When RbGdSe2 in R-3m is calculated with PBE, the largest atomic moment is 6.91 μB, the magnetisation is 0.00 T and the lead of parallel spins over the best other order is -4 meV per magnetic atom.
When GdFe6Al6 in Immm is calculated with r2SCAN, the density is 5.86 g/cm³, the energy above competing phases is 3 meV/atom, the cohesive energy is 4.44 eV/atom and the states at Fermi level is 0.45 per eV per atom.
We ran HSEsol on tetragonal Cu2ZnSiTe4 in I-4, #82 and found that its volume is 26 Å³/atom.
We ran PBEsol+DMFT at 600 K with a fixed double counting, paramagnetic on NiAs-type cobalt monoantimonide (double counting: fixed, kelvin: 600) and found that its paramagnet's gap by DMFT is 0.0 eV, its mass enhancement by DMFT is 1.4, its electronic heat capacity coefficient γ by DMFT, per formula unit is 4.3 mJ/(mol K²), its paramagnet's largest lasting local moment along one axis by DMFT is 0.2 μB and its largest instantaneous local moment along one axis by DMFT is 1.38 μB.
We ran r²SCAN+rVV10 on trigonal Sn5Sb2Te6Se2 in P-3m1, #164 and found that its density is 6.34 g/cm³, its energy above competing phases is 16 meV/atom and its cohesive energy is 3.16 eV/atom.
We ran r²SCAN+U fit to orders on K4MnMo3O12 in P1 (transition: Néel) and found that its Curie-Weiss temperature by the fit to orders is -52 K.
When monoclinic Sb2SeS2 in P21, #4 is calculated with r2SCAN, the volume is 31 Å³/atom.
We ran derived from VASP (r²SCAN) and from the RPA on formation and cohesion (on r²SCAN's orbitals) on cubic CsVN2 in Fd-3m, #227 and found that its excess of the RPA's formation energy over the functional's is 0.24 eV per atom.
When tetragonal CoVMoO6 in P42nm, #102 is calculated with r²SCAN+rVV10, the formation energy is -2.1 eV/atom.
When B3O4F in Pna21 is calculated with QSGW, the least direct gap by QSGW is 13.76 eV.
When Fr2GeRnF6 in I4/mmm is calculated with r²SCAN+rVV10, the volume is 23 Å³/atom.
We ran r2SCAN on Heusler TiMnCo2 and found that its density is 7.33 g/cm³, its energy above competing phases is -27 meV/atom, its cohesive energy is 4.72 eV/atom and its states at Fermi level is 0.36 per eV per atom.
When monoclinic Sr4Cu2Fe2O9 in C2/m, #12 is calculated with r²SCAN+rVV10, the volume is 13 Å³/atom.
When TlScSe2 in P63/mmc is calculated with HSE06, the computed least direct gap is 2.06 eV.
When orthorhombic Sr4Co2Fe2O11 in Pmm2, #25 is calculated with r2SCAN, the net magnetic moment is 0.0 μB/atom.
We ran HSE06 on double perovskite Ba2PrTaO6 in C2/m, #12 and found that its formation energy is -3.2 eV/atom.